At the PBEsol level, SnGeSi4O12 (C2) (biaxially strained by -0.8% in the (001) plane) shows a longest distance from Ge to its first shell of neighbours of 1.741 Å and a strain normal to the (001) plane of 0.303 %.
According to SevenNet-l3i5 (machine-learned potential), Al2Zn3O6 (R3m) has an elastic constant C44 of 49.33 GPa, a Poisson's ratio (Hill average) of 0.356, a longitudinal speed of sound in a polycrystal of 7.010 km/s, a transverse speed of sound in a polycrystal of 3.316 km/s and an elastic Debye temperature of 501.1 K.